Calculated properties

transition state of the gas-phase reaction Hf(N(CH3)2)3Cp + HOSiH2OSiH2OH → Hf(OSiH2OSiH2OH)(N(CH3)2)3 + CpH, singlet path; path: proton relay through the neighboring OH; second reactant: a molecular model of a pair of neighbouring silanols; surface modeled: silica; ωB97X-D3(BJ); breaking Hf–C bond length: 2.62 Å; Mayer bond order of the scissile hafnium–carbon bond: 0.61; H-O distance (shorter breaking bond): 1.17 Å; H-O Mayer bond order (shorter breaking bond): 0.49; H-O distance (longer breaking bond): 1.41 Å; H-O Mayer bond order (longer breaking bond): 0.23
transition state of the gas-phase reaction Hf(CH3)2Cp2 + SiH(OSiH3)3 → HfH(CH3)Cp2 + Si(CH3)(OSiH3)3, singlet path; second reactant: a molecular model of a hydride; surface modeled: silica; ωB97X-D3(BJ); breaking Hf–C bond length: 2.38 Å; Mayer bond order of the scissile hafnium–carbon bond: 0.74; breaking Si–H bond length: 1.48 Å; Mayer bond order of the scissile silicon–hydrogen bond: 0.67; length of the developing hafnium–hydrogen bond: 2.02 Å; Mayer bond order (MBO) of the Hf–H bond being formed: 0.25
gas-phase reaction HfCpCl3 + cyclo[OSiH2OSiH2OSiH2] → Hf(OSiH2OSiH2OSiH2(cyclo[CHCHCHCHCH]))Cl3, second reactant: a molecular model of a siloxane ring of three Si; surface modeled: silica; ωB97X-D3(BJ) (remark: the new group bends back onto the metal, which a surface may not allow); interatomic distance of the former Hf–C bond in the product: 4.61 Å; Mayer bond order of the broken Hf-C bond in the product: 0.00; r(Hf–O) for the bond formed in the product: 1.93 Å; Mayer bond order of the new Hf-O bond in the product: 1.01; r(Si–C) for the bond formed in the product: 1.88 Å; Mayer bond order of the new Si-C bond in the product: 0.95
gaseous HfMe2; PBE0-D3(BJ); r(Hf-C) between the central atom and the ligand: 2.151 Å; IAO charge on the central Hf: 0.75 e; Q_Bader of the central Hf: 1.16 e
gaseous Hf(nPr)(OMe)3; PBE0-D3(BJ); r(Hf-C) between the central atom and the ligand: 2.223 Å; r(Hf-O) between the central atom and the ligand: 1.911 Å; IAO charge on the central Hf: 1.52 e; Q_Bader of the central Hf: 2.56 e
gas-phase reaction HfCp2Cl2 + Si(O)(OSiH3)2 → Hf(OSi(OSiH3)2(cyclo[CHCHCHCHCH]))CpCl2, second reactant: a molecular model of a silanone, which is an Si=O; surface modeled: silica; ωB97X-D3(BJ); reacting Hf-C bond length in reactant 1: 2.48 Å; Mayer bond order of the reacting Hf-C bond in the first reactant: 1.80; q(Hf) (Hirshfeld, reactant 1): 0.51 e
gas-phase reaction Hf(CH3)2Cp2 + cyclo[OSiH2OSiH2OSiH2] → Hf(OSiH2OSiH2OSiH2CH3)(CH3)Cp2, second reactant: a molecular model of a siloxane ring of three Si; surface modeled: silica; ωB97X-D3(BJ); reacting Hf-C bond length in reactant 1: 2.25 Å; Mayer bond order of the reacting Hf-C bond in the first reactant: 1.07; q(Hf) (Hirshfeld, reactant 1): 0.53 e; Si–O bond length (reacting bond, second reactant): 1.64 Å; Si–O Mayer bond order in the second reactant (reacting bond): 1.11; Hirshfeld charge of the reacting Si atom in the second reactant: 0.51 e
product complex of the gas-phase reaction Hf(N(CH3)2)3Cp + HOSiH2OSiH2OH → Hf(OSiH2OSiH2OH)(N(CH3)2)3 + CpH, singlet; second reactant: a molecular model of a pair of neighbouring silanols; surface modeled: silica; ωB97X-D3(BJ); Hf–C separation for the bond that undergoes scission in the reaction: 4.17 Å; bond order (Mayer) of the Hf–C bond broken on going from reactants to products: 0.02; H–O separation for the bond that undergoes scission in the reaction: 2.37 Å; bond order (Mayer) of the H–O bond broken on going from reactants to products: 0.00; Hf–O separation for the bond created by the reaction: 2.02 Å; Mayer bond order (MBO) of the Hf–O bond created during the reaction: 0.81